Calculated properties

We ran PET-OMAD-S (machine-learned potential) on Be5Hf (P6/mmm) and found that its Voigt–Reuss–Hill shear modulus is 103.7 GPa, its Hill-averaged Young's modulus is 240.5 GPa, its C$_{11}$ is 226.2 GPa, its C$_{12}$ is 85.14 GPa, its C$_{13}$ is 45.34 GPa and its C$_{33}$ is 256.7 GPa.

We ran PET-OMAD-S (machine-learned potential) on CuIn3Sb2Te2 (P-4m2) and found that its Voigt–Reuss–Hill shear modulus is 19.27 GPa, its Hill-averaged Young's modulus is 50.60 GPa, its C$_{11}$ is 75.85 GPa, its C$_{12}$ is 22.24 GPa, its C$_{13}$ is 37.59 GPa and its C$_{33}$ is 59.63 GPa.

When In2PSb (I-42d) is calculated with PET-MAD-S 1.6 (machine-learned potential), the Voigt–Reuss–Hill shear modulus is 24.55 GPa, the Hill-averaged Young's modulus is 63.79 GPa, the C$_{11}$ is 74.00 GPa, the C$_{12}$ is 41.72 GPa, the C$_{13}$ is 42.70 GPa and the C$_{33}$ is 73.66 GPa.

When KTlS$_{2}$ (P$\bar{6}$m2) is calculated with PET-OMat-S (machine-learned potential), the Voigt–Reuss–Hill shear modulus is 6.36 GPa, the Hill-averaged Young's modulus is 16.98 GPa, the C$_{11}$ is 35.25 GPa, the C$_{12}$ is 27.99 GPa, the C$_{13}$ is 4.16 GPa and the C$_{33}$ is 24.19 GPa.